Calculated properties

vdW-DF2 gives ZrCl₄ on the bare titanium (0001) surface (coverage 0.84 × 10¹⁴ cm⁻², molecular state) (remark: partly dissociated, with a bond stretched by over 18%; may include a change of the slab's magnetic state; at best metastable, as a reacted form is lower in r2SCAN+rVV10) a length of the shortest adsorbate-to-surface Zr-Ti bond of 2.64 Å.
rev-vdW-DF2 gives ZrCl₄ adsorbate on the Ti-terminated face of bare TiN(111) (coverage 1.08 × 10¹⁴ cm⁻², molecular state) (remark: partly dissociated, with a bond stretched by over 18%; at best metastable, as a reacted form is lower in r2SCAN+rVV10) a length of the shortest adsorbate-to-surface Zr-Ti bond of 2.56 Å.